Calculated properties

Q: What does r²SCAN with HSE06 band edges give for Sr vacancy in SrCu2GeSe4 in Ama2 (remark: further charges may be stable)?
A: The double acceptor level (−1/−2) above Ev is 0.25 eV and the double acceptor level (−1/−2) below Ec is 1.45 eV.